Simulation summary

With DD-r2SCANH with spin-orbit coupling, we obtain for CsTaB2O6 (Pmn21) a calculated bandgap of 6.69 eV.

Calculations on Ba3 Cr1 O5 (I4/mcm, tetragonal) with PBE yield a maximum local magnetic moment of 1.40 μ_B, a J$_s$ of 0.00 T and a min(E$_{non}$-FM) − E$_{FM}$ of -3 meV per magnetic atom.

Calculations on Br2 I1 Ti1 (Cmcm, orthorhombic) with r2SCAN+U+rVV10 (remark: the magnetic order is undecided) yield a maximum local magnetic moment of 0.93 μ_B, a J$_s$ of 0.09 T and a min(E$_{non}$-FM) − E$_{FM}$ of 0.0 meV per magnetic atom.

Calculations on Hf1 Pt1 Si1 (F$\bar{4}$3m, cubic) with r2SCAN yield a magnetic moment of 0.00 Bohr magnetons per atom.

With PBE, we obtain for Cs1 Li1 Mn1 P2 (I$\bar{4}$m2, tetragonal) a maximum local magnetic moment of 2.91 μ_B, a J$_s$ of 0.00 T, a magnitude of the spin polarization at the Fermi level of 0.0 % and a min(E$_{non}$-FM) − E$_{FM}$ of -0.5 meV per magnetic atom.

Calculations on Ag1 Na1 S1 (Fddd, orthorhombic) with HSE06 yield a calculated bandgap of 3.07 eV.

Calculations on ScIn2Sn2 (Cmmm) with r2SCAN yield a magnetic moment of 0.00 Bohr magnetons per atom.

Calculations on FeAsO4 (P-421m) with r2SCAN+U yield a modulus of rigidity (G) of 118 GPa and an E of 299 GPa.

Calculations on stannite-type Cu$_2$ZnSiTe$_4$ with r2SCAN yield an ε$_{elec}$ from r2SCAN of 10.75.

With r2SCAN, we obtain for LuAu2Zn (Fm-3m) a ΔH$_f$ of -0.65 eV per atom.

Calculations on Ca1 Fe1 P2 (Cccm, orthorhombic) with r2SCAN yield a mass density of 3.60 g cm⁻³, a formation energy with respect to competing phases of 129 meV per atom, a cohesive energy of 4.12 eV per atom and a density of states at the Fermi level of 0.23 per eV per atom.

Calculations on Cs2 O12 Th1 U3 (R$\bar{3}$m, rhombohedral) with r2SCAN yield a V/N of 20.1 Å³ per atom.

With r2SCAN, we obtain for Ca1 F7 Hf1 Rb1 (Cmcm, orthorhombic) a mass density of 4.47 g cm⁻³, a formation energy with respect to competing phases of -9 meV per atom and a cohesive energy of 5.52 eV per atom.

With r2SCAN+rVV10, we obtain for Cs1 I2 In1 (Amm2, orthorhombic) a V/N of 42.1 Å³ per atom.

Calculations on Cr1 Mg1 O2 (C2/m, monoclinic) (double counting: following, kelvin: 600) with PBEsol+DMFT at 600 K, paramagnetic yield an E$_g$ (DMFT, paramagnetic) of 2.6 eV, a largest long-lived local moment of the paramagnet along a single axis from dynamical mean-field theory of 3.8 μ_B and a largest single-axis instantaneous local moment from dynamical mean-field theory of 3.91 μ_B.

With HSEsol, we obtain for Ag4 Ba1 Te3 (P4/mmm, tetragonal) a magnetic moment of 0.00 Bohr magnetons per atom.